{"formula": "cubic yttria", "case": "nearest-neighbor Si_Y–Oᵢ pair, charge -1, on the Y site with 6 O at 2.25 to 2.33 Å, atom: Y with 7 O at 2.23 to 2.77 Å, 2.3 Å from the defect", "xc": "r²SCAN ΔSCF", "remark": "such values missed their lab check, which had only other elements", "yttrium 3d core-electron binding energy minus its value at the same site in the defect-free lattice [eV]": 0.09, "ΔEB(Y 3d) relative to the perfect-crystal Y site average [eV]": 0.07, "Y 3d BE shift due to initial-state effects, relative to the same lattice site in the pristine bulk [eV]": 0.13, "core-hole screening component of the yttrium 3d XPS chemical shift vs. the same crystallographic site in the defect-free crystal [eV]": -0.04}